* AgCu [R-3m]: DFT (r2SCAN) density of states within about 0.2 eV of the Fermi level 0.272 states/eV per atom, mean Fermi velocity 12.84 10⁵ m/s
* monoclinic PtAu5 [C2/m]: vdW-DF density of states within about 0.2 eV of the Fermi level 0.312 states/eV per atom
* CeCoGeH [P4/nmm]: r²SCAN-L (remark: doubtful: the average over energy may be far from the value at the Fermi level itself, and can even change the other way) density of states within about 0.2 eV of the Fermi level 1.157 states/eV per atom
* B1 CdO, (001) in-plane biaxial strain of +2%: DFT-LDA density of states within about 0.2 eV of the Fermi level 0.192 states/eV per atom, mean Fermi velocity 2.325 10⁵ m/s
* LuTe [P-6m2]: optB88-vdW density of states within about 0.2 eV of the Fermi level 1.050 states/eV per atom, mean Fermi velocity 3.587 10⁵ m/s
* rhombohedral Sc2SbS [R-3m]: DFT (PBEsol) density of states within about 0.2 eV of the Fermi level 0.474 states/eV per atom, mean Fermi velocity 4.722 10⁵ m/s, shear modulus (Hill average) 50.54 GPa, Young's modulus (Hill average) 127.2 GPa, elastic constant C11 142.6 GPa, elastic constant C12 43.95 GPa
* orthorhombic SbB2NAs2 [Imm2], P = 3 GPa: MS-B86bl density of states within about 0.2 eV of the Fermi level 0.224 states/eV per atom
* RbLiCuSe2 [I-4m2]: DFT-LDA density of states within about 0.2 eV of the Fermi level 0.612 states/eV per atom
* Ti2NbMn3 [P4/mmm], -2.25% uniaxial strain along [001]: DFT (PBEsol) density of states within about 0.2 eV of the Fermi level 0.871 states/eV per atom, energy relative to the unstrained cell 7.012 meV/atom, uniaxial stress, positive in tension -7.648 GPa
* MoWCo4Ni2 [Cmmm], +2.4% biaxial strain in the (010) plane, other dimensions held: DFT (r2SCAN) density of states within about 0.2 eV of the Fermi level 1.151 states/eV per atom, energy relative to the unstrained cell 23.96 meV/atom, mean in-plane stress, positive in tension 13.09 GPa
* In2AlNAs2 [P-3m1]: DFT (PBEsol) density of states within about 0.2 eV of the Fermi level 0.351 states/eV per atom
* cubic Ba2SrIrSe6 [Fm-3m]: DFT (PBEsol) density of states within about 0.2 eV of the Fermi level 1.312 states/eV per atom
* monoclinic PtMoSe3Te [Pm]: DFT-LDA density of states within about 0.2 eV of the Fermi level 0.591 states/eV per atom
* orthorhombic Sc2IrCoGa4 [Amm2], (001) in-plane biaxial strain of +1%: DFT (PBEsol) density of states within about 0.2 eV of the Fermi level 0.669 states/eV per atom, energy relative to the unstrained cell 1.949 meV/atom, mean in-plane stress, positive in tension 2.184 GPa
* B2 RhIn: MS2 density of states within about 0.2 eV of the Fermi level 0.607 states/eV per atom, mean Fermi velocity 3.664 10⁵ m/s
* cubic TiCo5 [F-43m], (001) in-plane biaxial strain of +2.25%: DFT-LDA density of states within about 0.2 eV of the Fermi level 1.366 states/eV per atom, spin polarisation near the Fermi level -61.52 %, largest spin moment on one atom 1.643 μB, magnetocrystalline anisotropy (positive for an easy axis) -0.027 meV/atom, magnetocrystalline anisotropy per volume (positive for an easy axis) -0.389 MJ/m³, orbital moment of the most magnetic element 0.063 μB